Computed values

## Mg3Zr2TiN6 (C2/m)
DFT (PBEsol) results
lowest optical phonon at the zone centre (negative if imaginary): 87.02 cm⁻¹

## γ-GeSi2N4, at 2.5 gigapascals
r2SCAN meta-GGA results
lowest optical phonon at the zone centre (negative if imaginary): 267.8 cm⁻¹
mean lattice thermal conductivity at 300 K: 94.61 W/(m K)
mean lattice thermal conductivity at 300 K with a single isotope of each element: 104.9 W/(m K)

## K4SeSO6 (P3m1), -3% biaxial strain in the (0001) plane, other dimensions held
r2SCAN meta-GGA results
mean distance to the nearest neighbour: 2.000 Å
shortest distance from O to its first shell of neighbours: 1.526 Å
longest distance from O to its first shell of neighbours: 1.684 Å

## AuLi2Zn (F-43m)
HSE06 hybrid DFT results
energy of formation: -0.42 eV/atom

## BaTiF6 (R-3m), +1.2% uniaxial strain along [11-20]
PET-OMat-S (machine-learned potential) results
volume: 15.1 Å³/atom

## Mg2LaZnP3 (P6_3/mmc)
BEEF-vdW results
volume: 23.0 Å³/atom

## LaHfNi (P4/nmm)
PET-OMat-S (machine-learned potential) results
bulk modulus: 77 GPa

## Hf2CoN (Cmcm), uniaxial strain ∥ [010]: -1.6%
PBEsol+DMFT results
largest lasting moment of a d shell in the paramagnet: 0.303 μB
largest instantaneous moment of a d shell: 1.450 μB
mass enhancement of the quasiparticles: 1.332